Computed values

lithium magnesium phosphide (LiMgP) in #129 by BLYP → atomic volume 19.8 Å³ per atom
lead selenide (PbSe), 2D form by PBE → mean nearest-neighbour distance 2.816 Å, out-of-plane distance between the outermost atoms 1.550 Å, cell parameter a 4.072 Å, average of the 3 shortest interatomic distances from the Pb site 2.816 Å
GeSi₅C₆ in #156 by r²SCAN+D3(BJ) → computed E_g 2.14 eV
vanadium tungsten niobium sulfide (VW₂NbS₈) in #156, +0.75% (0001) biaxial strain by vdW-DF2 → computed E_g 0.00 eV
ordered KMg₀.₅Zn₀.₅H₃ in #225, same cell size and shape as Rb₂MgZnH₆ by PBEsol → mean nearest-neighbour distance 2.105 Å, average of the 12 shortest interatomic distances from the K site 2.813 Å
ordered Hf₀.₂₅Zr₀.₂₅Ti₀.₅Ge₀.₅Si₁.₅ in #5 by PBEsol → computed E_g 0.00 eV
indium manganese tin telluride (In₂MnSnTe₄) in #121, (001) in-plane biaxial strain of +1.6%, no out-of-plane cell relaxation by LDA → net magnetic moment μ 0.00 μB/atom
ordered Zn₀.₂₅Cd₀.₇₅Se in #215 by AM05 → hole effective mass m_h* harmonically averaged over directions 0.159 m_e, G_VRH 17.29 GPa, polycrystalline Young's modulus (Hill) 47.22 GPa, elastic tensor component C11 71.67 GPa, elastic tensor component C12 51.87 GPa
indium gallium aluminum phosphide (InGa₃Al₂P₆) in #8 by PBE → atomic volume 21.7 Å³ per atom
TaSn2S6 in P-3m1 by PET-OMat-S (machine-learned potential) (remark: doubtful: it includes the strain energy of another functional's geometry) → ΔE_f -0.55 eV per atom
SnPbSSe in Pmc21 by rVV10 → frequency of the highest optical mode at Γ in the computed cell 256.8 cm-1, hole effective mass m_h* harmonically averaged over directions 0.789 m_e
titanium nitride (Ti₈N₅) in #115, +1.5% (100) biaxial strain by r2SCAN → atomic volume 11.8 Å³ per atom
2H-WSe₂, (0001) in-plane biaxial strain of -2.25%, no out-of-plane cell relaxation by HSE06@PBE → computed E_g 1.25 eV [experiment: unstrained WSe2 (2H, P63/mmc): band gap 1.2 eV (bulk, indirect)]
CrAlBr6, sheet by HSE06 → computed E_g 3.33 eV
KNaHI in #99 by WC → minimum optical phonon frequency ω_min at the Γ point (imaginary modes negative) 41.46 cm-1
ordered In₀.₇₅Al₀.₂₅N in #6 by r2SCAN → polycrystalline P-wave velocity 6.260 km/s, transverse elastic wave velocity in the polycrystal 3.307 km/s, θ_D from elastic constants 455.1 K
copper gallium sulfide (CuGaS₂) in #156 by PBE+D3 → average DOS within approximately ±0.2 eV of the Fermi level 0.121 states/eV per atom
Cd₃SeTe₂ in #8, ordered Cm structure with 39% unlike-atom pairs by PBE0 → computed E_g 2.04 eV
ordered Na₀.₅Li₀.₅NbO₃ in #146 by WC (remark: doubtful: it includes the strain energy of another functional's geometry) → ΔE_f -2.60 eV per atom
CoCu₂Al intermetallic in #99 by EAM (force field) (remark: doubtful: it relaxed to a cell whose proportions differ from the given one's by over 8%) → minimum optical phonon frequency ω_min at the Γ point (imaginary modes negative) 159.1 cm-1
TiSiO₄ in #113, same cell size and shape as GeSiO₄ by PBE → minimum optical phonon frequency ω_min at the Γ point (imaginary modes negative) 82.34 cm-1, average high-frequency dielectric constant 5.761, n_∞ (orientational average) 2.400
TiSn₃S₄Se₄ in #8, uniaxially strained by -3% along [100] by r2SCAN → distance from Ti to its farthest first-shell neighbor 2.661 Å, mean transverse normal strain 0.866 %
HfO2 in P21/c, on the lattice of TiO2 by GLLB-SC (remark: doubtful) → electron band mass 1.06 m_e
AlGaSe3 in C2/m by r2SCAN → computed minimum vertical band gap 0.370 eV
ordered Ba₀.₅Ca₀.₅CuSe₂ in #123, same cell size and shape as SrCaCu₂Se₄ by r2SCAN → average DOS within approximately ±0.2 eV of the Fermi level 0.303 states/eV per atom
titanium iridium platinum silicide (Ti₂IrPtSi₄) in #6, uniaxially strained by +0.5% along [010] by PBE → average DOS within approximately ±0.2 eV of the Fermi level 0.465 states/eV per atom, total energy per atom referenced to zero strain 0.163 meV/atom, tension-positive uniaxial stress 0.606 GPa
tin germanide (Sn₅Ge) in #8, +1.2% (010) biaxial strain by GFN1-xTB (tight binding) → atomic volume 32.4 Å³ per atom
cobalt platinum silicide (CoPt₂Si₆) in #164 by PET-OMat-S (machine-learned potential) → ΔE_f -0.44 eV per atom
ordered TiS₁.₅Te₀.₅ in #156 by PBE → computed E_g 0.00 eV
MnFeCu₃Ni₃ intermetallic in #115 by PET-OMat-S (machine-learned potential) → minimum optical phonon frequency ω_min at the Γ point (imaginary modes negative) 132.6 cm-1
FeCoPtNi in Pmmm, -1% uniaxial strain along [010] by PBEsol → cell parameter a 3.600 Å, lattice parameter b 3.570 Å, lattice parameter c 3.697 Å, density ρ 12.88 g/cm^3, mean nearest-neighbour distance 2.535 Å, shortest Co nearest-neighbour distance 2.535 Å
α-Li₃N, -1% (0001) biaxial strain by PBEsol (remark: without LO-TO splitting) → highest Γ-point phonon frequency 683 cm-1